Computed values

Calculations on the (101̄0) surface of GaN, capped with one OH per top-layer Ga and one H per top-layer N, after uptake of 6.1 HF per nm² (0.99 nm² surface cell) with r2SCAN+rVV10 (remark: a rebuilt layer, which a real surface needn't reach; from a provisional projection) yield an average Ga-N back-bond ICOHP before surface modification (bonds that stay intact, surface Ga that receives 2 added F) of -5.52 eV and a final-state average ICOHP of the unbroken back bonds to N of surface Ga atoms having 2 added F neighbours of -5.19 eV.